Task: estimate the DFT-PBEsol result for NaGeH in P2₁/m, No. 11 (in the unit cell of NaSnH).
Answer: calculated energy band gap 0.00 eV

Q: What does r²SCAN+rVV10 give for NiMoF6 in R-3?
A: The calculated energy band gap is 0.56 eV.

Q: What does RS-DDH give for Zr₂Sn₂PtS₁₀ in P3̄m1, No. 164?
A: The calculated energy band gap is 1.34 eV.

Task: estimate the DFT-PBEsol result for KAuBr₂ in P6₃/mmc, No. 194 (in the unit cell of KAuCl₂).
Answer: calculated energy band gap 3.25 eV